Cd2Sn2P3Sb (space group C2) (+4.5% biaxial strain in the (010) plane) was studied in DFT-r2SCAN (remark: doubtful: the gap is so narrow that the bands may be crossed or inverted), where its calculated band gap equals 0.12 eV.
Cr3Si-type Mo3Sn was studied in SG4, where its calculated band gap equals 0.00 eV.
TaPt2SSe5 (space group P3m1, No. 156) (biaxially strained by +1.6% in the (0001) plane, cell otherwise fixed) was studied in DFT (LDA), where its density of states within about 0.2 eV of the Fermi level equals 0.285 states/eV per atom.
Rh2CoAl4 (space group R-3m, No. 166) was studied in r²SCAN+rVV10, where its formation energy equals -0.76 eV/atom.
KRhF6 (space group R-3, No. 148) (at p = 15 GPa) was studied in DFT-PBEsol, where its density of states within about 0.2 eV of the Fermi level equals 0.646 states/eV per atom, its spin polarisation near the Fermi level equals -99.14 % and its largest spin moment on one atom equals 0.977 μB.
Within DFT-r2SCAN, Ba2Rh2Si (space group R-3m, No. 166) (fixed Ba2Rh2Ga cell) is found to have a mean distance to the nearest neighbour of 2.768 Å and a mean distance from the Si site to its 6 nearest neighbours of 2.582 Å.
Zr3TaC4 (space group Cmmm, No. 65) was studied in PET-OMAD-S (machine-learned potential), where its formation energy equals -0.93 eV/atom.
Ni2Co3 (space group R-3m, No. 166) was studied in DFT-PBEsol, where its volume equals 10.4 Å³/atom.
Within MS-PBEl, MgYAu2Cd2 (space group P-3m1, No. 164) is found to have a density of states within about 0.2 eV of the Fermi level of 0.442 states/eV per atom.
Within PBEsol+DMFT, Cs2RuBr6 (space group Fm-3m, No. 225) is found to have a largest lasting moment of a d shell in the paramagnet of 1.771 μB and a largest instantaneous moment of a d shell of 2.159 μB.
ScGaAl2N4 (space group Cmmm, No. 65) (at p = 8 GPa) was studied in r²SCAN+rVV10, where its calculated band gap equals 2.60 eV.
Within WC, InGa5P3Sb3 (space group P3m1, No. 156) (-1% (11-20) biaxial strain) is found to have a calculated band gap of 0.00 eV.
CsRbAuF6 (space group Cm, No. 8) (biaxially strained by +3% in the (010) plane, cell otherwise fixed) was studied in DFT-r2SCAN (remark: without LO-TO splitting), where its highest zone-center phonon frequency equals 571 cm-1.
Within DFT-r2SCAN, Sr4SbPBr2 (space group I-4m2) (at 4 GPa) (remark: without LO-TO splitting) is found to have a highest zone-center phonon frequency of 272 cm-1.
Within DFT-r2SCAN, Hf2GaC (space group P63/mmc, No. 194) is found to have a lattice constant a of 3.279 Å, a lattice constant c of 13.92 Å, a density of 11.24 g/cm³ and a mean distance to the nearest neighbour of 2.432 Å.
double perovskite MgLa2GeO6 (+3% [11-20] uniaxial strain, lateral dimensions fixed) was studied in DFT-HSE06, where its calculated smallest direct gap equals 6.052 eV, its energy relative to the unstrained cell equals 9.144 meV/atom and its uniaxial stress, positive in tension equals 8.117 GPa.
Within DFT-PBEsol, Nd2Ru2GeSi (space group P4mm, No. 99) (at p = 4 GPa) is found to have a volume of 19.1 Å³/atom.
Rb2AcYTe2S2 (space group P2/m, No. 10) was studied in DFT (LDA) (remark: doubtful), where its mean electron effective mass equals 0.47 m_e.
Ba4Sc4AsP3 (space group I4mm, No. 107) was studied in DFT-PBEsol, where its volume equals 30.8 Å³/atom.
Within HISS+SOC, Pd2GeSb (space group Pmc21, No. 26) is found to have a density of states within about 0.2 eV of the Fermi level of 0.338 states/eV per atom.
Co2AgAl (space group P3m1, No. 156) (+2% strain applied along the [1-100] axis) was studied in rMS-RPBEl, where its net magnetic moment equals 0.87 μB/atom.
In2AlGaTe3Se (space group Cm) was studied in DFT-r2SCAN, where its mean electron effective mass equals 0.31 m_e.
Within DFT-HSE06, CaLaZn (space group I4mm, No. 107) is found to have a density of states within about 0.2 eV of the Fermi level of 0.911 states/eV per atom, a mean Fermi velocity of 2.613 10⁵ m/s, a shear modulus (Hill average) of 19.97 GPa, a Young's modulus (Hill average) of 48.44 GPa, an elastic constant C11 of 51.62 GPa and an elastic constant C12 of 12.87 GPa.
Within DFT-PBEsol, BaCa2LaIr (space group P4/mmm) is found to have an elastic constant C33 of 103.4 GPa, an elastic constant C44 of 16.00 GPa, a Drude plasma energy (mean over directions) of 2.923 eV, a Drude plasma energy (in the basal plane) of 3.028 eV, a Drude plasma energy (along c) of 2.700 eV and a resistivity times mean free path, ρλ (mean over directions) of 23.04 10⁻¹⁶ Ω m².